Calculated properties

When amorphous InGaZnO$_4$ with an O vacancy, quenched at a rate of 270 K/ps (mean over samples) is calculated with HSE06 (remark: a learned potential made the glass; not checked against measurements), the long-range migration barrier from the deepest site (charge +2) is 1.47 eV. When hydrogen interstitial (H_i) in a-In-Ga-Zn-O with In:Ga:Zn = 3:1:1 (simulation cell of 168 atoms, sample ID 3) is calculated with DD-PBE0 (remark: a learned potential made the glass; the activation energy is too high, to judge by measurements; corrected for the glass's own relaxation), the long-range migration barrier from the deepest site (charge +1) is 1.43 eV. When hydrogen interstitial (H_i) in a-In-Ga-Zn-O with In:Ga:Zn = 1:2:1 (mean over samples) is calculated with DD-PBE0 (remark: a learned potential made the glass; the activation energy is too high, to judge by measurements), the long-range migration barrier from the deepest site (charge +1) is 1.39 eV. When interstitial H in amorphous In-Ga-Zn oxide (In:Ga:Zn = 3:1:2) (168-atom sample no. 1) is calculated with r2SCAN (remark: a learned potential made the glass; the activation energy is too high, to judge by measurements), the long-range migration barrier from the deepest site (charge +1) is 1.12 eV. When oxygen vacancy (V_O) in amorphous indium zinc oxide with In:Zn = 1:1 (mean over samples) is calculated with r2SCAN (remark: a learned potential made the glass; not checked against measurements), the long-range migration barrier from the deepest site (charge +2) is 1.15 eV. When interstitial H in amorphous Ga-Zn oxide (Ga:Zn = 1:5) (150-atom sample no. 7) is calculated with HSE06 (remark: a learned potential made the glass; the activation energy is too high, to judge by measurements), the long-range migration barrier from the deepest site (charge +1) is 1.41 eV. When an O vacancy in amorphous In-Ga-Zn oxide (In:Ga:Zn = 4:2:3) (168-atom sample no. 4) is calculated with HISS (remark: a learned potential made the glass; not checked against measurements), the long-range migration barrier from the deepest site (charge +2) is 1.47 eV. We ran HISS on hydrogen interstitial (H_i) in a-In-Ga-Zn-O with In:Ga:Zn = 2:3:1 (simulation cell of 174 atoms, sample ID 8) (remark: a learned potential made the glass; the activation energy is too high, to judge by measurements) and found that its long-range migration barrier from the deepest site (charge +1) is 1.56 eV. When interstitial hydrogen in amorphous indium gallium oxide (In:Ga = 3:1) (simulation cell of 180 atoms, sample ID 2) is calculated with r2SCAN (remark: a learned potential made the glass; the activation energy is too high, to judge by measurements), the long-range migration barrier from the deepest site (charge +1) is 1.36 eV. When V_O in a-In-Ga-Zn-O (In:Ga:Zn = 5:1:6) (simulation cell of 162 atoms, sample ID 6) is calculated with r2SCAN (remark: a learned potential made the glass; not checked against measurements), the long-range migration barrier from the deepest site (charge +2) is 0.88 eV. We ran HISS on interstitial hydrogen in amorphous gallium zinc oxide (Ga:Zn = 1:1) (simulation cell of 162 atoms, sample ID 3) (remark: a learned potential made the glass; the activation energy is too high, to judge by measurements) and found that its long-range migration barrier from the deepest site (charge +1) is 1.51 eV. When an O vacancy in amorphous In-Zn oxide (In:Zn = 5:1) (mean over samples) is calculated with HSE06 (remark: a learned potential made the glass; not checked against measurements), the long-range migration barrier from the deepest site (charge +2) is 1.19 eV. When V_O in a-In-Ga-Zn-O (In:Ga:Zn = 1:4:1) (simulation cell of 174 atoms, sample ID 1) is calculated with HSE06 (remark: a learned potential made the glass; not checked against measurements; corrected for the glass's own relaxation; a lower path may be missing), the long-range migration barrier from the deepest site (charge +2) is 2.24 eV. When hydrogen interstitial (H_i) in amorphous Ga$_2$O$_3$ (simulation cell of 180 atoms, sample ID 8) is calculated with HSE06 (remark: a learned potential made the glass; the activation energy is too high, to judge by measurements), the long-range migration barrier from the deepest site (charge +1) is 1.29 eV. We ran r2SCAN on an O vacancy in amorphous In-Ga oxide (In:Ga = 2:1) (180-atom sample no. 2) (remark: a learned potential made the glass; not checked against measurements; the highest saddle's energy is only estimated) and found that its long-range migration barrier from the deepest site (charge +2) is 1.18 eV. When V_O in a-In-Ga-Zn-O (In:Ga:Zn = 2:1:3) (simulation cell of 162 atoms, sample ID 5) is calculated with DD-PBE0 (remark: a learned potential made the glass; not checked against measurements), the long-range migration barrier from the deepest site (charge +2) is 1.37 eV. We ran HSE06 on interstitial H in amorphous In-Ga-Zn oxide (In:Ga:Zn = 1:1:4) (156-atom sample no. 4) (remark: a learned potential made the glass; the activation energy is too high, to judge by measurements) and found that its long-range migration barrier from the deepest site (charge +1) is 1.16 eV. When an O vacancy in amorphous In-Zn oxide (In:Zn = 2:1) (168-atom sample no. 8) is calculated with HSE06 (remark: a learned potential made the glass; not checked against measurements; the highest saddle's energy is only estimated; corrected for the glass's own relaxation), the long-range migration barrier from the deepest site (charge +2) is 1.48 eV. When hydrogen interstitial (H_i) in a-In-Ga-Zn-O with In:Ga:Zn = 3:2:1 (simulation cell of 174 atoms, sample ID 7) is calculated with DD-PBE0 (remark: a learned potential made the glass; the activation energy is too high, to judge by measurements), the long-range migration barrier from the deepest site (charge +1) is 1.42 eV. When interstitial H in amorphous In2O3 (180-atom sample no. 1) is calculated with DD-PBE0 (remark: a learned potential made the glass; the activation energy is too high, to judge by measurements), the long-range migration barrier from the deepest site (charge +1) is 1.20 eV. When oxygen vacancy (V_O) in amorphous indium gallium oxide with In:Ga = 1:1 (mean over samples) is calculated with DD-PBE0 (remark: a learned potential made the glass; not checked against measurements), the long-range migration barrier from the deepest site (charge +2) is 1.47 eV. We ran r2SCAN on V_O in a-In-Ga-Zn-O (In:Ga:Zn = 2:1:2) (simulation cell of 161 atoms, sample ID 1) (remark: a learned potential made the glass; not checked against measurements; corrected for the glass's own relaxation) and found that its long-range migration barrier from the deepest site (charge +2) is 1.19 eV. When oxygen vacancy (V_O) in amorphous indium zinc oxide with In:Zn = 1:2 (simulation cell of 156 atoms, sample ID 1) is calculated with r2SCAN (remark: a learned potential made the glass; not checked against measurements), the long-range migration barrier from the deepest site (charge +2) is 1.49 eV. When an O vacancy in amorphous In-Ga-Zn oxide (In:Ga:Zn = 10:1:1) (177-atom sample no. 1) is calculated with HISS (remark: a learned potential made the glass; not checked against measurements), the long-range migration barrier from the deepest site (charge +2) is 1.55 eV. We ran HSE06 on interstitial hydrogen in amorphous gallium zinc oxide (Ga:Zn = 1:2) (simulation cell of 156 atoms, sample ID 5) (remark: a learned potential made the glass; the activation energy is too high, to judge by measurements) and found that its long-range migration barrier from the deepest site (charge +1) is 1.44 eV. When oxygen vacancy (V_O) in amorphous indium zinc oxide with In:Zn = 1:5 (simulation cell of 150 atoms, sample ID 1) is calculated with r2SCAN (remark: a learned potential made the glass; not checked against measurements; corrected for the glass's own relaxation), the long-range migration barrier from the deepest site (charge +2) is 1.07 eV. When V_O in a-In-Ga-Zn-O (In:Ga:Zn = 5:1:3) (simulation cell of 168 atoms, sample ID 6) is calculated with HSE06 (remark: a learned potential made the glass; not checked against measurements), the long-range migration barrier from the deepest site (charge +2) is 1.35 eV. When interstitial H in amorphous In-Ga-Zn oxide (In:Ga:Zn = 1:3:2) (mean over samples) is calculated with HSE06 (remark: a learned potential made the glass; the activation energy is too high, to judge by measurements), the long-range migration barrier from the deepest site (charge +1) is 1.38 eV.